NbMoN2 (Imm2); GGA-PBEsol; VRH Poisson's ratio 0.248; longitudinal acoustic velocity (polycrystalline average) 8.588 km/s; aggregate shear-wave velocity V_S 4.973 km/s; elastic Debye temperature θ_D 756.3 K